| Compound | Symmetry | Theory | Theoretical VBM–CBM gap [eV] | observed |
|---|---|---|---|---|
| AcPdTaO6 | P-31c, No. 163 | r2SCAN meta-GGA | 2.17 | - |
| Y2HfAs3 | I4/mmm | r2SCAN meta-GGA | 0.00 | - |
| SrLaFeRuO6 | Pc, No. 7 | HSE06 hybrid DFT | 1.67 | - |
| Sn5GeTe7 | C2/m | HSE06 hybrid DFT | 0.00 | - |
| BeIBr | Ima2, No. 46 | HSE06 hybrid DFT | 5.51 | - |
| Ba4Ti11O26 | P1, No. 1 | r2SCAN meta-GGA | 3.03 | - |
| CuMn5Cl12 | C2/m, No. 12 | HSE06 hybrid DFT | 2.03 | - |
| Ag2CrO4 | I-42m | HSE06 hybrid DFT | 2.14 | Ag2CrO4 (phase not stated): band gap 1.8 eV (approximate value) |
| Li2Pd4HgGe | R-3m, No. 166 | HSE06 hybrid DFT | 0.00 | - |
| K3SbBr2F6 | C2/m, No. 12 | HSE06 hybrid DFT | 3.73 | - |
| FeAs3O9 | Cc, No. 9 | HSE06 hybrid DFT | 4.19 | - |
| Na2UNp2S6 | C2/m | HSE06 hybrid DFT | 1.52 | - |
| CeHgF6 | Fm-3m, No. 225 | HSE06 hybrid DFT | 4.20 | - |
| Ni3V2Se8 | Pbam, No. 55 | HSE06 hybrid DFT | 0.63 | - |
| NaTlS2 | R-3m | HSE06 hybrid DFT | 1.53 | - |
| Pd12Al3Bi | P4/mmm, No. 123 | r2SCAN meta-GGA | 0.00 | - |
| Mg3Ga2Br8 | C2/m, No. 12 | HSE06 hybrid DFT | 4.03 | - |
| Co2Mn3Cr3O16 | Cm, No. 8 | r2SCAN+U | 0.00 | - |
| RaCrF4 | I4/mcm, No. 140 | HSE06 hybrid DFT | 4.37 | - |
| CdZnCo2F8 | Cmmm, No. 65 | HSE06 hybrid DFT | 4.16 | - |
| YScSe3 | Imm2 | HSE06 hybrid DFT | 1.68 | - |
| C7H5N3S2 | P21/c | HSE06 hybrid DFT | 2.81 | - |
| CuNiSe2 | P-1, No. 2 | r2SCAN meta-GGA | 0.00 | - |
| ordered PtSn0.5Si0.5 | Pmmn, No. 59 | HSE06 hybrid DFT | 0.00 | - |